{"formula": "amorphous multicomponent oxide with In, Ga and Zn cations in a mole ratio of 1:4:1", "case": "O atom (bonded to 1 In and 2 Ga; 3.34 Å from the defect) at interstitial H (charge -1; as a hydroxyl; nearest metals Zn at 2.4 Å, Ga at 2.4 Å, Ga at 2.4 Å, Ga at 2.5 Å and Ga at 2.7 Å)", "xc": "DFT-r2SCAN", "remark": "not checked against measurements; a learned potential made the glass; metals trap two of the electrons, and in HSE06 such forms are almost never as stable as charge +1; includes a lasting rearrangement of the glass; without the cell's charged background, about 0.2 eV higher per unit of positive charge; with the core hole its sign may differ", "initial-state O 1s binding-energy shift (relative to its element's mean in the defect-free film) [eV]": -0.13, "initial-state O 1s binding-energy shift (relative to the same atom without the defect) [eV]": -0.25}